First-principles data

Task: estimate the harmonic transition-state theory on RPBE//rev-vdW-DF2 result for the surface reaction Si(CH3)3_ads → Si(CH3)2_ads + CH3_ads over Mo(110).
Answer: log10 of the forward rate constant in s⁻¹ (200 °C) 6.7, log10 of the forward rate constant in s⁻¹ (300 °C) 7.7, log10 of the forward rate constant in s⁻¹ (400 °C) 8.5 and log10 of the backward rate constant in s⁻¹ (300 °C, per site at unit coverages) 4.1

Q: What does r²SCAN give for w-Al0.67Sc0.33N:Ga with Ga at 16.7% of cation sites (relaxed lattice parameters and positions (zero stress), one Al24Sc16Ga8N48 SQS, no configurational averaging)?
A: The longitudinal sound speed along c at open circuit is 8.29 km/s.

Q: What does r2SCAN-D4//ωB97X-D3(BJ) give for the gas-phase dissociative ionization e⁻ + ZnCl2(SMe2) → ZnCl2 + Me2S⁺ + 2 e⁻ (remark: not checked against measurements)?
A: The thermochemical threshold energy at 0 K is 9.22 eV.

Q: What does r²SCAN give for germanium at the yttrium position (Ge_Y) in monoclinic Al3YN4 (Cm) (chemically ordered alloy)?
A: The Bader charge of the Ge atom (defect charge +1) is 2.02 e.